## Au(001) on SiC(110) (zinc blende structure)
r2SCAN+rVV10 results
interlayer distance at the interface: 1.97 Å

## chromium(110)/baddeleyite-type hafnium oxide (001) interface
r2SCAN+rVV10 results
interlayer distance at the interface: 1.51 Å

## rhodium(001)/Al$_{2}$SiO$_{5}$(001) interface
r2SCAN+rVV10 results
interlayer distance at the interface: 1.69 Å

## palladium(001)/baddeleyite-type zirconia(111) interface
r2SCAN+rVV10 results
interlayer distance at the interface: 1.64 Å

## cobalt aluminide (110)/4H-type silicon carbide (11$\bar{2}$0) interface
r2SCAN+rVV10 results
interlayer distance at the interface: 1.77 Å

## titanium aluminide (101)/magnesium diboride (10$\bar{1}$1) interface
r2SCAN+rVV10 results
interlayer distance at the interface: 1.78 Å

## rhodium(111)/yttrium disilicate (111) interface
r2SCAN+rVV10 results
interlayer distance at the interface: 2.09 Å

## CoAl(110) on BN(110) (zinc blende structure)
r2SCAN+rVV10 results
interlayer distance at the interface: 1.77 Å

## tungsten(110)/lithium phosphate (010) interface
r2SCAN+rVV10 results
interlayer distance at the interface: 2.42 Å

## Ag(001) on La2SiO5(−101) (X1 oxyorthosilicate structure)
r2SCAN+rVV10 results
interlayer distance at the interface: 2.04 Å

## gold(001)/baddeleyite-type zirconia(111) interface
r2SCAN+rVV10 results
interlayer distance at the interface: 2.02 Å

## sodium(110)/Sr-terminated strontium hafnate (010) interface
r2SCAN+rVV10 results
interlayer distance at the interface: 2.70 Å

## tantalum(110)/lithium tantalate (10$\bar{1}$0) interface
r2SCAN+rVV10 results
interlayer distance at the interface: 1.29 Å

## Sb(0001) on LaInO3(100) (orthorhombic perovskite structure)
r2SCAN+rVV10 results
interlayer distance at the interface: 1.84 Å

## tungsten(110)/niobium pentoxide (100) interface
r2SCAN+rVV10 results
interlayer distance at the interface: 1.45 Å

## hafnium(0001)/calcium fluoride (110) interface
r2SCAN+rVV10 results
interlayer distance at the interface: 2.32 Å

## Pd(111) on TiSi-ended Ti5Si3(10−11) (Mn5Si3 structure)
r2SCAN+rVV10 results
interlayer distance at the interface: 0.88 Å

## gold(111)/bismuth oxide ($\bar{1}$01) interface
r2SCAN+rVV10 results
interlayer distance at the interface: 2.31 Å

## Zn(0001) on Pt2Si(101) (ThH2 structure)
r2SCAN+rVV10 results
interlayer distance at the interface: 2.04 Å

## palladium(111)/sodium tantalate (120) interface
r2SCAN+rVV10 results
interlayer distance at the interface: 1.70 Å

## ruthenium aluminide (110)/brookite-type titanium dioxide (110) interface
r2SCAN+rVV10 results
interlayer distance at the interface: 1.57 Å

## cobalt aluminide (110)/barium oxide (001) interface
r2SCAN+rVV10 results
interlayer distance at the interface: 2.61 Å

## iridium(001)/aluminum fluoride (01$\bar{1}$2) interface
r2SCAN+rVV10 results
interlayer distance at the interface: 2.15 Å

## vanadium(110)/Hf-terminated strontium hafnate (101) interface
r2SCAN+rVV10 results
interlayer distance at the interface: 1.54 Å

## nickel(001)/dinickel silicide (210) interface
r2SCAN+rVV10 results
interlayer distance at the interface: 1.46 Å

## titanium nitride (001)/Nb-terminated niobium diboride (0001) interface
r2SCAN+rVV10 results
interlayer distance at the interface: 2.19 Å

## Sn(100) on CeO2(110) (fluorite structure)
r2SCAN+rVV10 results
interlayer distance at the interface: 2.60 Å

## iridium(111)/tantalum pentoxide (100) interface
r2SCAN+rVV10 results
interlayer distance at the interface: 2.05 Å

## tin(100)/lithium tantalate (11$\bar{2}$0) interface
r2SCAN+rVV10 results
interlayer distance at the interface: 2.16 Å

## beryllium(0001)/β-gallia-type gallium oxide (100) interface
r2SCAN+rVV10 results
interlayer distance at the interface: 2.42 Å

## lead(111)/polar orthorhombic hafnia-type hafnium oxide (110) interface
r2SCAN+rVV10 results
interlayer distance at the interface: 2.62 Å

## titanium aluminide (101)/hafnium carbide (110) interface
r2SCAN+rVV10 results
interlayer distance at the interface: 2.00 Å